Calculated properties

We ran HSE06 on interstitial Pt in α-Al2O3 in R-3c (charge -1, spin 1/2, about C1 symmetry, nucleus: O with 3 Al at 1.77 to 1.95 Å, 2.68 Å from the atom with the most spin) (remark: this charge is never the stable one) and found that its principal ¹⁷O hyperfine value (smallest in size) is -35.5 MHz, its principal ¹⁷O hyperfine value (middle in size) is -35.6 MHz, its principal ¹⁷O hyperfine value (largest in size) is -44.5 MHz and its core-polarization part of the isotropic ¹⁷O hyperfine coupling is 1.55 MHz.
When SiH2CH3 adsorbed on Si-terminated MnP-type RhSi(011) (axes b < a < c) precovered with 8.8 CH3 per nm² (in-plane cell area 1.58 nm²) is calculated with r²SCAN+rVV10//rev-vdW-DF2 (remark: the same calculation in rev-vdW-DF2 missed its lab check on clean surfaces; the layer rearranges into a lower form than its reference; the search may have missed a lower arrangement of the layer), the formation energy (against CH4(g), SiH4(g) and H2(g)) is -0.22 eV and the change in adsorption energy from the clean surface (positive if weaker) is 0.91 eV.
We ran PBEsol on the band of the In-O stretch of O bonded to In and Mo (mixed with the skeletal bend at Mo bonded to As, Cl and two O; skeletal bend at In bonded to three As and O; one mode per cell) at the reacting site after the step MoO2Cl2 → MoO2Cl* + Cl* on bare InAs(110) (in-plane cell area of 1.6 nm²) (remark: not checked against measurements; the product may have lower forms) and found that its infrared intensity (per cell, field normal to the surface) is 1.4 km/mol.
When Na migration by the vacancy mechanism in Ti2CN in I41/amd (an ordered alloy, on Ti's site, paired with a vacancy of Ti) is calculated with optB86b-vdW on r²SCAN geometries (remark: not checked against measurements), the solute-vacancy binding energy (positive if they attract) is -0.08 eV.
When planar-constrained hexagonal h-AlN with 12.5% of the cations replaced by Mg and 4.17% by W (zero stress, one Al<sub>40</sub>Mg<sub>6</sub>W<sub>2</sub>N<sub>48</sub> special quasirandom structure (SQS)) is calculated with LDA (remark: not checked against measurements), the energy relative to the wurtzite phase is 92.7 meV per formula unit.
When a Zn atom (neighbours O at 1.83, 1.86 and 1.97 Å; nearest metal Zn at 2.76 Å; 3.94 Å from the defect) at interstitial H (charge +1; as a hydroxyl; nearest metals Zn at 2.6 Å, In at 2.6 Å, Ga at 2.6 Å, In at 2.7 Å and Zn at 2.8 Å) in a-InGaZnO<sub>4</sub> is calculated with HSE06 on r²SCAN geometries (remark: such values missed their lab check; a learned potential made the glass; includes a lasting rearrangement of the glass), the quadrupole coupling C_Q of ⁶⁷Zn is 52.6 MHz and the field-gradient asymmetry η is 0.71.
We ran r²SCAN+rVV10 on a hexagonal wurtzite Al<sub>0.86</sub>B<sub>0.14</sub>N(0001) slab between the N-terminated (111) surfaces of two TiN electrodes shorted together (8 cation planes thick, ordered alloy (minority cations in zigzag chains), epitaxially strained rock-salt TiN, single polar domain, cation planes indexed along the polarization direction) (remark: not checked against measurements; an electrode reconstructed; an interface reacted) and found that its mean cation Bader charge in cation plane 7 is 2.36 e and its mean cation Bader charge in cation plane 8 is 2.37 e.
We ran DD-PBE0 on HSE06 geometries on Ga<sub>P</sub> in zinc-blende InP (charge 0, spin 1, about C3v symmetry, nucleus: P with 4 In at 2.56 to 2.57 Å, 4.18 Å from the atom with the most spin, mean of 6 alike) (remark: the ground state is unsure) and found that its net spin on the atom (in its Voronoi cell) is 0.072 electrons.
When HCl adsorption on the Ru/Si-terminated CsCl-type RuSi(110) surface bearing 7.2 Cl per nm² (in-plane cell area 0.97 nm²) is calculated with optB88-vdW//rev-vdW-DF2 (remark: the same calculation in rev-vdW-DF2 missed its lab check on clean surfaces; an adsorbed state may be short-lived; it binds differently on the clean surface), the change in adsorption energy from the clean surface (positive if weaker) is -0.14 eV.
When MoB in I4<sub>1</sub>/amd, tetragonal ((001) surface orientation, [100] transport direction, no grain boundaries, purely diffuse surface scattering) is calculated with r²SCAN + a Boltzmann size-effect model (remark: not checked against measurements; its bulk resistivity comes from a calculation that missed its lab check), the thin-film resistivity at 295 K (5 nm thick) is 19.0 μΩ cm, the thin-film resistivity at 295 K (10 nm thick) is 15.6 μΩ cm and the thin-film resistivity at 295 K (20 nm thick) is 13.7 μΩ cm.
We ran r²SCAN on H interstitial in amorphous In-Mg-O (In:Mg = 5:1) (site-averaged, E<sub>F</sub> at the CBM, relative to ½H<sub>2</sub>) (remark: a learned potential made the glass; not checked against measurements) and found that its formation energy (charge +1) is -1.14 eV and its formation energy (charge -1, counting only the hydride at -1) is 1.65 eV.
When an In atom (bonded to 4 O at 2.04 to 2.09 Å) in amorphous InZnO_x (In/Zn = 2/1) (melt-quench model no. 7, without defects) is calculated with r²SCAN (remark: such values missed their lab check, which had only other elements; a learned potential made the glass), the quadrupole coupling C_Q of ¹¹⁵In is 117 MHz and the field-gradient asymmetry η is 0.64.
We ran ωB97M-V//ωB97X-D3(BJ) on the gas-phase reaction HfCp2Cl2 + Si(NH2)4 → Hf(NHSi(NH2)3)Cp2Cl + HCl (second reactant: a molecular model of an amino group; surface modeled: silicon nitride) (remark: not checked against measurements) and found that its reaction enthalpy at 298 K is 80.1 kJ/mol, its Gibbs energy of reaction at 100 °C and 1 bar is 92.1 kJ/mol, its Gibbs energy of reaction at 200 °C and 1 bar is 96.0 kJ/mol, its Gibbs energy of reaction at 300 °C and 1 bar is 99.8 kJ/mol and its Gibbs energy of reaction at 400 °C and 1 bar is 103.7 kJ/mol.
We ran r²SCAN on an O atom (bonded to 3 In and 1 Zn; 2.85 Å from the defect) at an O vacancy holding one H (charge -1; as H on metal; the missing O was bonded to 4 In; nearest metals In at 1.9 Å, In at 2.0 Å, In at 2.3 Å, In at 2.9 Å and Zn at 3.7 Å) in amorphous In-Zn oxide (In:Zn = 5:1) (remark: such values missed their lab check; a learned potential made the glass; it may ionize in a larger cell; metals trap two of the electrons, and in HSE06 such forms are almost never as stable as charge +1) and found that its quadrupole coupling C_Q of ¹⁷O is 4.59 MHz and its field-gradient asymmetry η is 0.20.
We ran HISS on a Ge dangling bond backed by two O and one Ge near the GeO<sub>2</sub>/Ge(001) interface (model 2) (1.1 Å into the amorphous GeO2 from interface 1, total charge 0, reaction: Ge• + HCl → Ge-Cl + H) (remark: one path at one site in one model; may include a change elsewhere in the stack; not checked against measurements) and found that its reaction energy from separated reactants to separated products is 1.09 eV.
When an unsaturated Si bond (back bonds to two Si and one O) near SiO<sub>2</sub>/Si(001), model 3 (0.7 Å into the Si from interface 2, total charge 0, reaction: Si-H + H′2 → Si-H′ + HH′) is calculated with r²SCAN+rVV10 + transition-state theory with a kT/h prefactor (remark: one path at one site in one model; the products have a lower arrangement; the same calculation in HSE06 missed its lab check), the log10 of the zero-point-corrected reverse rate per second (at 125 °C) is -3.2 and the log10 of the zero-point-corrected reverse rate per second (at 400 °C) is 3.6.
When a Sc<sub>Hf</sub>-N<sub>O</sub> pair in polar orthorhombic HfO<sub>2</sub> in Pca2<sub>1</sub>, orthorhombic (charge +1, spin 1/2, on the O site with 3 Hf at a mean 2.10 Å, about C1 symmetry, nucleus: O with 3 Hf at 2.04 to 2.13 Å, 2.56 Å from the atom with the most spin) is calculated with r²SCAN on HSE06 geometries (remark: the electron may be partly the host's own; in a test radical the isotropic part was over 25% off the all-electron value), the isotropic ¹⁷O hyperfine coupling a is -11.5 MHz and the axial ¹⁷O hyperfine coupling b (A∥ = a + 2b) is -5.89 MHz.
When the bond-breaking step (CH<sub>3</sub>)<sub>3</sub>CNH<sub>2</sub>* → CH<sub>3</sub>C(CH<sub>2</sub>)(CH<sub>3</sub>)NH<sub>2</sub>* + hydrogen adatom on ruthenium (0001) with a preadsorbed CO density of 7.9 nm⁻² (in-plane cell area 1.02 nm²) is calculated with RPBE//rev-vdW-DF2 (remark: any barrier to entering the layer is left out), the energy of the transition state relative to the gas-phase reactant is 1.42 eV.
We ran HISS + one-dimensional multiphonon theory with HSE06 coupling on Bi on Si's site in Si2N2O in Cmc21 (net spin 1 μB at charge -2 and 0 μB at charge -3, in a metastable form at charge -2) (remark: it has rearranged away from the named sites; one charge is never the lowest (negative U); the same atoms are lower as another defect; one vibration describes it poorly; the repulsion is overstated; such values missed their lab check badly, and real capture can be far faster) and found that its direct multiphonon capture cross-section at 300 K (electron capture at charge -2) is 7.1e-22 cm².
We ran HSE06-D3//r²SCAN+rVV10 on SiF<sub>4</sub> on the unpassivated (111) face of bixbyite-phase Y<sub>2</sub>O<sub>3</sub> (intact molecule, surface coverage 0.52 nm^-2) (remark: not checked against measurements; at best metastable, as a reacted form is lower in r2SCAN+rVV10) and found that its adsorption energy (negative if bound) is -2.49 eV.
When an O atom (bonded to 1 In and 2 Ga at 1.85 to 2.14 Å) in amorphous InGaO_x (In/Ga = 1/5) (melt-quench model no. 4, without defects) is calculated with HSE06 on r²SCAN geometries (remark: such values missed their lab check; a learned potential made the glass; the sign means little, as η is near 1), the quadrupole coupling C_Q of ¹⁷O is 4.54 MHz.
When an N vacancy near the interface of Si3N4 on GaN(1-100) (2.5 Å into the amorphous Si3N4 from interface 2, at a site bonded to 3 Si) is calculated with HSE06 (remark: one site in one model; shallow levels aren't counted), the stable charge with the Fermi level at the VBM of GaN is 3 e and the stable charge with the Fermi level at the CBM of GaN is 0.00 e.
We ran HSE06-D3(BJ)//r²SCAN+rVV10 on the reaction B(C2H5)3(g) + NH2* → NH(B(C2H5)2)* + C2H6(g) (exchange with a surface group; the two bonds swap partners) at a surface Al atom on AlN(10-10), otherwise clean (a neighbouring N is H-terminated, 1.23 nm² supercell) (remark: not checked against measurements) and found that its activation barrier (from the adsorbed state) is 1.99 eV, its transition-state energy (relative to the separated reactants) is -0.11 eV and its reverse barrier (from the adsorbed products) is 2.43 eV.
When W on Hf's site next to interstitial O in HfZrO4 in Pc (polar orthorhombic phase, Hf and Zr in alternate (001) planes, charge +1, spin 1/2, about C1 symmetry, nucleus: Zr with 8 O at 2.13 to 2.46 Å, 4.4 Å from the atom with the most spin) is calculated with PBEsol on HSE06 geometries (remark: not checked against measurements; this charge is never the stable one), the quadrupole coupling eQVzz/h of ⁹¹Zr is 14.5 MHz.